Ca6Se8Zr in Fm-3m, +2.4% biaxial strain in the (111) plane
functional: HISS
calculated Eg^dir: 2.858 eV

InOs2Ta in Fm-3m
functional: MACE-MPA-0 (machine-learned potential)
remark: without LO-TO splitting
ω_max(Γ): 178 1/cm

S2Se2TeTi in P-1, +1.2% biaxial strain in the (100) plane
functional: DFT (LDA)
remark: doubtful: the gap is so narrow that the bands may be crossed or inverted
calculated Eg^dir: 0.103 eV

TiMoGe2Si2 in Amm2
functional: SOGGA
D(E) averaged from about 0.2 eV below to about 0.2 eV above EF: 0.413 states/eV per atom

CuScTe2 in I-42d
functional: DFT (LDA)
remark: doubtful: it includes the strain energy of another functional's geometry
ΔEf: -0.53 eV per atom

CsGaSe2 in C2
functional: DD-PBE0
calculated Eg^dir: 4.346 eV

C5Nb2RuW2 in P3m1
functional: hybrid DFT (HSE06)
calculated band gap Eg: 0.00 eV

LiPdZr in Fmm2
functional: r²SCAN+SOC
D(E) averaged from about 0.4 eV below to about 0.4 eV above EF: 0.630 states/eV per atom

Al3AsInSb3 in Cm, at 2 GPa
functional: DFT (PBEsol)
lowest zone-center optical phonon frequency (negative if imaginary): 31.33 1/cm

CoLuSi in P4/nmm
functional: DFT (r2SCAN)
cell length a: 3.846 Å
cell length c: 6.574 Å
ρ: 8.949 g/cm3
mean nearest-neighbour (NN) spacing: 2.492 Å
average bond length from Lu to its 8 closest atoms: 2.846 Å

BaCu4P2 in Cmmm
functional: DFT (PBEsol)
Debye temperature from elastic constants: 307.2 K

AlPd2Pt in I4/mcm
functional: hybrid DFT (HSE06)
D(E) averaged from about 0.4 eV below to about 0.4 eV above EF: 0.422 states/eV per atom

O8PSr3V in R3m
functional: DFT (r2SCAN)
remark: doubtful
effective mass of electrons: 5.87 m₀

half-Heusler GeIrTa, +1.6% biaxial strain in the (110) plane
functional: DFT (LDA)
calculated Eg^dir: 1.318 eV

Al4As3GaNP in Cm
functional: DFT (r2SCAN)
ρ: 3.811 g/cm3
mean nearest-neighbour (NN) spacing: 2.218 Å
cell length a: 12.61 Å
b-axis length: 3.843 Å
cell length c: 9.322 Å
conventional unit-cell parameter β: 120.4 degrees

Fr2Na3Cl5 in C2/m
functional: hybrid DFT (HSE06)
calculated band gap Eg: 5.65 eV